Simulation summary

At the RPBE level, VN(10-10) (P6_3/mmc) (7.1 Å thick film) shows a surface formation energy of 1.99 J/m2.
According to GGA-PBE, SnNi2Sc2(100) (P4/mbm) (10.7 Å thick film) has a surface formation energy of 1.38 J/m2.
According to rVV10, the (100) surface of ScNbSi2 (Pmn21) (3.7 Å film) (remark: doubtful: it includes the strain energy of another functional's geometry) has a surface formation energy of 1.84 J/m2.
According to r²SCAN, α-PbF2(010) (Pnma) (7.7 Å thick film) (remark: doubtful: it includes the strain energy of another functional's geometry) has a surface formation energy of 0.33 J/m2.
According to PW91, the (100) surface of Sc5AlN6 (C2/m) (14.2 Å film) (remark: doubtful: it includes the strain energy of another functional's geometry) has a surface formation energy of 2.60 J/m2.
At the GGA-PBE level, the (101) surface of tetragonal YBa2Cu3O6 (P4/mmm) (3.7 Å film) shows a surface formation energy of 0.74 J/m2.
At the GGA-PBE level, FeB-type TiSi(001) (4.9 Å thick film) shows a surface formation energy of 2.39 J/m2.
According to GGA-PBEsol, the (100) surface of La2Sb (I4/mmm) (4.6 Å film) has a surface formation energy of 0.92 J/m2.
At the GGA-PBEsol level, VLi2O2F(110) (C2/m) (7.9 Å thick film) shows a surface formation energy of 1.14 J/m2.
At the GGA-PBE level, cinnabar-type CdTe(10-10) (13.3 Å thick film) shows a surface formation energy of 0.30 J/m2.
According to GGA-PBEsol, α-CaF2(111) (6.2 Å thick film) has a surface formation energy of 0.41 J/m2. Measurements on it find a surface energy of 0.45 J/m² (fluorite, single crystal, (111) face, cleavage).
According to GGA-PBE, Mo3Ti2(100) (C2/m) (19.0 Å thick film) (remark: doubtful: it includes the strain energy of another functional's geometry) has a surface formation energy of 2.27 J/m2.